Computed values

Calculations on Pd substituting for Cu in Cu2B2S3Se in C2 (1 in 8) with HSE06 (remark: doubtful: a hybrid seldom loses a moment, so this one has probably kept a false state from its start) yield a computed widest band gap in the vicinity of the Fermi level of 1.700 eV, a computed HOMO-LUMO energy gap ΔE_HL of 0.000 eV, a total spin moment m_s of the cell of 0.000 μ_B and a maximum local spin moment of 0.000 μ_B.
Calculations on a vanadium dopant on a molybdenum site (site 1 of 4) in Mo7Nb in P4/mmm, tetragonal (1 in 28) with GAM (remark: doubtful: it includes the strain energy of another functional's geometry) yield a substitution energy of -0.2 eV.
Calculations on RhMnNi2Se8 in C2/m with rVV10 (remark: not the ground state) yield a density of states within about 0.4 eV of the Fermi energy of 0.486 states/eV per atom, a spin polarization near E_F of -7.07 %, a modulus of rigidity (Hill average) of 21.74 GPa, a VRH-averaged elastic modulus E of 57.51 GPa, a maximum phonon frequency at Γ (simulation cell) of 251.0 cm^-1 and a maximum local spin moment of 2.865 μ_B.
Calculations on Ga substituting for Ge in Na2GeS3 in P21/c (12.5% Ga) with r²SCANh yield a computed widest band gap in the vicinity of the Fermi level of 3.063 eV, a computed HOMO-LUMO energy gap ΔE_HL of 0.526 eV, a total spin moment m_s of the cell of 1 μ_B and a maximum local spin moment of 0.452 μ_B.
Calculations on Tl substituting for In (site 2 of 2) in Y2ScIn3Se6 in C2/m (1 in 12) with r²SCAN+rVV10 yield a computed widest band gap in the vicinity of the Fermi level of 0.690 eV and a computed HOMO-LUMO energy gap ΔE_HL of 0.690 eV.
With r²SCAN, we obtain for the Zn3Ir2Ca3 (001) surface in Cmcm, orthorhombic (22.2 Å film) a mean nearest-neighbor separation of 2.663 Å, a vertical distance between the film's topmost and bottommost nuclei of 21.34 Å and a minimum interatomic distance of 2.429 Å.
With r²SCAN, we obtain for a (100) film of HgZnS2 (about 10 Å thick (on the ordered crystal's own axes)) a valence band maximum below the vacuum level of 6.0 eV.
Calculations on Ni6Co3Mn in P21/m, monoclinic with r²SCAN yield a theoretical density of 8.904 g/cm3, a mean nearest-neighbor separation of 2.444 Å, a lattice parameter along the a axis of 7.871 Å, a b-axis length of 3.490 Å, a lattice parameter c of 7.928 Å and an interaxial angle β in the conventional cell of 90.55 °.
With r²SCAN+D4, we obtain for an O_F center in a sheet of CuF3 (1 in 24) a substitution energy of 2.7 eV.
Calculations on a Ta_Mo center (site 2 of 2) in Mo3K2As3 in P-6m2, hexagonal (1 in 12) with BEEF-vdW (remark: doubtful: it includes the strain energy of another functional's geometry) yield a substitution energy of 0.1 eV.
With LDA, we obtain for a nanosheet of In4SeS3 (remark: doubtful: it includes the strain energy of another functional's geometry) a mixing energy relative to isostructural InSe and InS sheets of 2.462 meV atom⁻¹.
With TASK, we obtain for a nanosheet of AsO2 in Pnma, orthorhombic (2 layers) an EA of 4.3 eV.
With r²SCAN, we obtain for the GaLa3Si (100) surface in P21/m, monoclinic (13.7 Å film) a workfunction of 4.0 eV.
Calculations on the orthorhombic NiYO3 (001) surface (10.3 Å film) with HSE06 yield a valence band maximum below the vacuum level of 6.4 eV.
Calculations on SnZrS4 in Imma, orthorhombic with PET-MAD-S 1.6+D3(BJ) (machine-learned potential) yield a formation energy from the elements of -1.2 eV atom⁻¹.
With BLYP, we obtain for the AlZnLa (110) surface in C2/m, monoclinic (15.8 Å film) a density of states within about 0.2 eV of the Fermi energy of 0.646 states/eV per atom.